{"formula": "Al-substituted 4H-SiC (P63mc, 2.78% of C atoms replaced, dopant density 1.3×10²¹ cm⁻³)", "case": "dopants: neutral and periodic, site: quasi-cubic, neighbors: 4 Si, lattice: undoped r2SCAN, site symmetry: 3m, SOC: off", "xc": "DFT (r2SCAN)", "remark": "not checked against measurements", "calculated undoped band-gap energy E_g0 [eV]": 2.605}
{"formula": "hafnium-doped In2O3 (Ia-3) with [Hf_In] = 1.9×10²¹ cm⁻³ (6.25% of that sublattice)", "case": "ordered neutral dopants, site CN = 6 (O neighbors), undoped-host lattice (r2SCAN), site sym. 2, w/o SOC", "xc": "HSE06 on r2SCAN geometries", "remark": "not checked against measurements", "calculated undoped band-gap energy E_g0 [eV]": 2.587}
{"formula": "Cl-substituted 2H-WS2 (P63/mmc, 6.25% of the S sublattice, 2.3×10²¹ dopants/cm³)", "case": "layered crystal in bulk form, neutral dopant superlattice, r2SCAN+rVV10 cell parameters of the undoped host, SOC excluded", "xc": "TASK on r2SCAN+rVV10 geometries", "remark": "not checked against measurements", "calculated undoped band-gap energy E_g0 [eV]": 1.374}
{"formula": "β-Ga2O3 (C2/m) with W on 2.5% of the Ga sites (9.5×10²⁰ cm⁻³)", "case": "periodic array of neutral dopants, site beside 6 O, at the undoped r2SCAN lattice, no spin-orbit coupling", "xc": "TASK on r2SCAN geometries", "remark": "not checked against measurements", "calculated undoped band-gap energy E_g0 [eV]": 4.059}
{"formula": "MoSe2 (2H polytype, P63/mmc) containing 3.2×10²⁰ V atoms per cm³ on 2% of its Mo lattice sites", "case": "layered crystal in bulk form, neutral dopant superlattice, r2SCAN+rVV10 cell parameters of the undoped host, SOC excluded", "xc": "LAK on r2SCAN+rVV10 geometries", "remark": "not checked against measurements", "calculated undoped band-gap energy E_g0 [eV]": 1.063}
{"formula": "N-substituted 4H-SiC (P63mc, 2.78% of C atoms replaced, dopant density 1.3×10²¹ cm⁻³)", "case": "ordered array of neutral impurities on hexagonal (h) sites, 4 nearest-neighbor Si, pure host's r2SCAN lattice, local symmetry 3m, spin-orbit coupling neglected", "xc": "DFT (r2SCAN)", "remark": "not checked against measurements", "calculated undoped band-gap energy E_g0 [eV]": 2.605}
{"formula": "Si3Ge (P-4m2) with Al on 2.08% of the Si sites (7.5×10²⁰ cm⁻³)", "case": "ordered alloy, periodic array of neutral dopants, site beside 2 Si and 2 Ge, at the undoped r2SCAN lattice, site symmetry mm2, no spin-orbit coupling", "xc": "HSE06 on r2SCAN geometries", "remark": "not checked against measurements", "calculated undoped band-gap energy E_g0 [eV]": 0.908}
{"formula": "Ta-substituted 2H-MoSe2 (P63/mmc, 12.5% of the Mo sublattice, 2.0×10²¹ dopants/cm³)", "case": "layered crystal in bulk form, neutral dopant superlattice, r2SCAN+rVV10 cell parameters of the undoped host, SOC excluded", "xc": "TASK on r2SCAN+rVV10 geometries", "remark": "not checked against measurements", "calculated undoped band-gap energy E_g0 [eV]": 1.223}
{"formula": "GaAs (F-43m) with 6.25% of the As atoms replaced by C (1.4×10²¹ cm⁻³)", "case": "periodic charge-neutral doping, pristine r2SCAN lattice constants, SOC not included", "xc": "TASK on r2SCAN geometries", "remark": "not checked against measurements", "calculated undoped band-gap energy E_g0 [eV]": 1.537}
{"formula": "cubic SiC (3C, F-43m) with 3.12% of the carbon atoms replaced by gallium (1.5×10²¹ cm⁻³)", "case": "periodic charge-neutral doping, pristine r2SCAN lattice constants, SOC not included", "xc": "HSE06 on r2SCAN geometries", "remark": "not checked against measurements", "calculated undoped band-gap energy E_g0 [eV]": 2.223}
{"formula": "B-substituted 4H-SiC (P63mc, 2.08% of Si atoms replaced, dopant density 1.0×10²¹ cm⁻³)", "case": "ordered array of neutral impurities on hexagonal (h) sites, 4 nearest-neighbor C, pure host's r2SCAN lattice, local symmetry 3m, spin-orbit coupling neglected", "xc": "HSE06 on r2SCAN geometries", "remark": "not checked against measurements", "calculated undoped band-gap energy E_g0 [eV]": 3.136}
{"formula": "R3m-phase InGaZnO4 doped on the Zn site at Y/(Y + Zn) = 25 at.% (3.1×10²¹ Y atoms/cm³)", "case": "layered Ga/Zn ordering, periodically repeated neutral impurities, r2SCAN lattice of the pure host crystal, spin-orbit coupling not included", "xc": "TASK on r2SCAN geometries", "remark": "not checked against measurements", "calculated undoped band-gap energy E_g0 [eV]": 2.669}
{"formula": "β-Ga2O3 (C2/m) containing Sb_Ga defects at 6.3×10²⁰ cm⁻³ (1.67% of all Ga sites)", "case": "periodically repeated neutral dopants, site with 6 O neighbors and point symmetry m, r2SCAN lattice constants of the pristine host, no SOC", "xc": "LAK on r2SCAN geometries", "remark": "not checked against measurements", "calculated undoped band-gap energy E_g0 [eV]": 3.245}
{"formula": "SnO2 (P42/mnm) doped on the Sn site at an atomic ratio Mo/(Mo + Sn) = 2.08% (5.7×10²⁰ cm⁻³)", "case": "periodic charge-neutral doping, pristine r2SCAN lattice constants, SOC not included", "xc": "DFT (r2SCAN)", "remark": "not checked against measurements", "calculated undoped band-gap energy E_g0 [eV]": 1.787}
{"formula": "In2O3 (Ia-3) with La on 3.12% of the In sites (9.5×10²⁰ cm⁻³)", "case": "periodic array of neutral dopants, site beside 6 O, at the undoped r2SCAN lattice, site symmetry 2, no spin-orbit coupling", "xc": "DFT (r2SCAN)", "remark": "not checked against measurements", "calculated undoped band-gap energy E_g0 [eV]": 1.647}
{"formula": "SiGe (space group F-43m) doped with 8.7×10²⁰ cm⁻³ Al occupying 3.7% of the Ge sublattice", "case": "ordered alloy, periodic dopants in charge state q = 0, undoped lattice parameters from r2SCAN, w/o SOC", "xc": "DFT (r2SCAN)", "remark": "not checked against measurements", "calculated undoped band-gap energy E_g0 [eV]": 0.774}